Calculated properties

Li2MgGeS4 (I-4)
functional: r²SCAN
signed distance to the hull of all other phases (positive above): 7 meV/atom

monoclinic Ca₄MnO₅ (P2/m)
functional: r2SCAN+U
D_calc: 3.70 g cm⁻³

cubic Nd₃Au₃Bi₄ (I-43d)
functional: GGA-PBE
D_calc: 11.20 g cm⁻³
signed distance to the hull of all other phases (positive above): -54 meV/atom

inverse spinel Mn₂FeO₄ (Imma)
functional: r²SCAN
average volume per atom: 10.9 Å³/atom

triclinic LiCoO₂ (P-1)
functional: HSE
calculated energy gap: 2.04 eV

hexagonal EuCl₂ (P-62m)
functional: r2SCAN+rVV10
D_calc: 5.08 g cm⁻³
cohesive energy of the solid: 4.51 eV atom⁻¹
experimental value: EuCl2 (PbCl2 type, Pnma): density 4.9 g/cm³ (298 K, X-ray diffraction)

tetragonal RbSb₂O₅F (I4₁md)
functional: HSE
calculated energy gap: 3.34 eV

orthorhombic BaNiN (Pnma)
functional: r2SCAN+rVV10
largest atomic magnetic moment: 0.48 μB
magnetization: 0.00 T
unsigned degree of spin polarisation at E_F: 0.0 %
min(E_non-FM) − E_FM: -18 meV per magnetic atom

orthorhombic Mo₂NH (Imma)
functional: r²SCAN
net magnetization: 0.00 Bohr magnetons per atom

monoclinic W₂NiBe₂Si (C2/m)
functional: r²SCAN
net magnetization: 0.00 Bohr magnetons per atom

rhombohedral Cs₃Cu₂Br₂Cl₃ (R32)
functional: r2SCAN+rVV10
calculated energy gap: 2.53 eV

monoclinic Pb₃Ni₂O₄(PO₄)₂ (C2/m)
functional: r2SCAN+U
D_calc: 6.59 g cm⁻³
signed distance to the hull of all other phases (positive above): 66 meV/atom
DOS at E_F: 0.17 per eV per atom